With r2SCAN, we obtain for Ti2ZrRuN4 (P-6m2) an energy of formation of -0.99 eV per atom.
Calculations on Nb4Ga3 (P6/mmm) with PBEsol yield a volume of 16.1 Å³ per atom.
Calculations on VSn (P6/mmm) (biaxially strained by +1% in the (10-10) plane) with r2SCAN yield a volume of 20.0 Å³ per atom.
Calculations on Pd6NiSn (P4/mmm) with LDA (VWN) yield a density of states within about 0.2 eV of the Fermi level of 1.363 states/eV per atom.
With PBEsol, we obtain for Mg2CdZnS4 (P1) (remark: doubtful: it relaxed to a cell whose proportions differ from the given one's by over 8%) an energy of formation of -1.07 eV per atom.
Calculations on AgSnGaF6 (P3) ((0001) plane strained biaxially by +1.5%, remaining dimensions unchanged) with HLE17 yield a calculated smallest direct gap of 5.114 eV.
With r2SCAN, we obtain for GaAl4PAs4 (R3m) (+2.25% shear strain between [1-100] and [11-20]) a calculated band gap of 1.48 eV.
With CAM-B3LYP, we obtain for C12Cl8AuN5O3 (C2) a calculated smallest direct gap of 5.554 eV.
Calculations on C6H6INO (P2_1) with r²SCAN+D3(BJ) yield a volume of 11.4 Å³ per atom.
With r2SCAN, we obtain for Mn4CrSi3 (I4/mcm) (remark: doubtful) a volume of 12.3 Å³ per atom.
With HSE06, we obtain for NaBiW2S8 (C2/m) an energy of formation of -0.39 eV per atom.
Calculations on MoCo5 (Cmmm) ((100) plane strained biaxially by +3%, remaining dimensions unchanged) with BEEF-vdW yield a net moment of 0.93 μB per atom.
Calculations on alpha-PbO2-type magnesium hydride (under uniaxial strain of -1.6% in the [010] direction) with HSE06 yield a mean electron mass of 0.51 electron masses.
Calculations on NbCo5 (Cmmm) (no spin) with PBEsol yield a volume of 11.0 Å³ per atom.
With PBEsol, we obtain for Hg2SnSiAs4 (Aem2) a volume of 26.2 Å³ per atom.
Calculations on WPt2Co (Cmcm) with PBEsol yield a density of 18.97 g/cm³, a mean distance to the nearest neighbour of 2.629 Å, a lattice constant a of 5.337 Å, a lattice constant b of 9.468 Å, a lattice constant c of 4.386 Å and a mean distance from the Pt site to its 12 nearest neighbours of 2.706 Å.
With MVS, we obtain for Hf4NbS8Te2 (P3m1) a density of states within about 0.4 eV of the Fermi level of 0.278 states/eV per atom.
With r²SCAN+D3(BJ), we obtain for HfW2O8 (P-3m1) a lattice constant a of 5.874 Å, a lattice constant c of 5.824 Å, a density of 6.433 g/cm³ and a mean distance to the nearest neighbour of 1.799 Å.
Calculations on Y3Au2Cu3 (P-62m) with PET-OMat-S (machine-learned potential) (remark: without LO-TO splitting) yield a top optical phonon of 179 cm⁻¹.
With HSE06, we obtain for Mo3RhPt2 (P3m1) a calculated band gap of 0.00 eV.
Calculations on CoNiGa2 (Pm) with PET-OMat-S (machine-learned potential) yield an energy of formation of -0.17 eV per atom.
Calculations on GaB2As3 (P63mc) (+0.5% biaxial strain in the (0001) plane) with r2SCAN yield a calculated smallest direct gap of 0.386 eV.
With r2SCAN, we obtain for KLuTe4 (P4/nbm) (remark: doubtful: the gap is so narrow that the bands may be inverted) a hole mass (harmonic mean over directions) of 0.359 m_e.
With MACE-MPA-0 (machine-learned potential), we obtain for Fe5Zn (Cmmm) an energy of formation of 0.04 eV per atom.